According to MACE-MPA-0+D3(BJ) (machine-learned potential), GdSbO4 (I41/a) has a V/N of 13.1 A^3/atom.

According to DFT-PBEsol, PtFePdNi (P2/m) has a V/N of 13.1 A^3/atom.